Calculated properties

| formula | symmetry | case | functional | remark | result |
|---|---|---|---|---|---|
| (10-10)-oriented hexagonal N1 V2 Zn1 surface | P63/mmc, No. 194 | film 9.9 angstroms in thickness | AM05 | doubtful: it includes the strain energy of another functional's geometry | surface energy 2.9 J/m2 |
| tetragonal Cu6 Ge2 Y1 | P4/mmm, No. 123 | neutral Y vacancy (VY), simulation box of 36 atoms | r2SCAN | - | mean outward shift of the defect site's first shell of neighbours -0.015 Å; largest shift of a host atom 0.041 Å |
| (110)-oriented tetragonal ordered IrIn0.5Ga0.5 surface | P4/mmm, No. 123 | film 6.3 angstroms in thickness | r2SCAN+SOC | - | surface energy 1.6 J/m2 |
| Sc5S6 | C2/m | In substituting for Sc (site 3 of 3), 1 in 15 | r2SCAN+rVV10 | - | substitution energy 4.4 eV |
| SrCuNiF6 | C2 | (100) surface, 10.8 Å film | PBEsol | - | magnetic moment 0.3 μB/atom |
| rhombohedral Sb1 Se3 Si1 | R-3, No. 148 | two-dimensional crystal, 2 monolayers | HSE06+D3 | - | cleavage energy 0.2 J/m2 |
| (110)-oriented cubic Co1 Mg1 Ru1 Si1 surface | F-43m, No. 216 | film 8.2 angstroms in thickness | PBEsol | - | computed band gap 0.0 eV |
| (110)-oriented orthorhombic Co7 Rh3 surface | Amm2, No. 38 | film 7.8 angstroms in thickness | GAM | - | density of states within about 0.2 eV of the Fermi level 1.060 states/eV per atom; spin polarisation near the Fermi level -71.60 %; largest spin moment on one atom 2.041 μB |
| monoclinic ordered AlP0.375As0.5Sb0.125 | Pm, No. 6 | neutral P vacancy (VP) (site 2 of 3), simulation box of 64 atoms | r2SCAN | - | computed widest gap near the Fermi level 0.356 eV; computed gap between filled and empty levels 0.000 eV |
| α-Si3N4 | P31c, No. 159 | Cd substitutional on Si (CdSi) (site 2 of 2), 1 in every 12 substituted | PBEsol | - | substitution energy 8.2 eV |
| (11-20)-oriented trigonal C4 Hf2 Si1 Ti1 surface | P3m1, No. 156 | film 5.1 angstroms in thickness | vdW-DF3-opt1 | - | ionization potential 3.4 eV |
| orthorhombic Br1 H2 Hg1 N1 | Pmma, No. 51 | - | MACE-MPA-0+D3(BJ) (machine-learned potential) | - | shear modulus (Hill average) 8.51 GPa; Young's modulus (Hill average) 23.26 GPa; highest zone-centre vibration of the computed cell 3285 cm⁻¹; Poisson's ratio (Hill average) 0.366; longitudinal speed of sound in a polycrystal 2.642 km/s; transverse speed of sound in a polycrystal 1.214 km/s |
| CaIrGaAl | R3m | - | HSE06 | - | density of states within about 0.2 eV of the Fermi level 0.298 states/eV per atom; mean Fermi velocity 7.151 10⁵ m/s |
| (100)-oriented orthorhombic H2 K1 N1 surface | P21212, No. 18 | film 9.2 angstroms in thickness | PET-OMAD-S (machine-learned potential) | - | surface energy 0.2 J/m2 |
| rhombohedral ordered MgSe0.75S0.25 | R3m, No. 160 | - | HSE06 | - | volume 32 Å³/atom |
| hexagonal Ni2 W1 | P6/mmm, No. 191 | - | AM05 | - | elastic Debye temperature 415.2 K |